Calculated properties

Compound	Space group	Case	Functional	Result
PtNiSi2	Pmn21	+1.6% biaxial strain in the (100) plane	GGA-PBE	longest Ni bond length in the first coordination shell 2.854 Å; ε$_{⊥}$ (normal to the (100) plane) -2.062 %
IrNi$_{7}$Ge$_{2}$Si$_{6}$	Pm	biaxial ε$_{∥}$ = +3%, (001) plane	GGA-PBE	longest Ni bond length in the first coordination shell 2.938 Å; ε$_{⊥}$ (normal to the (001) plane) -3.012 %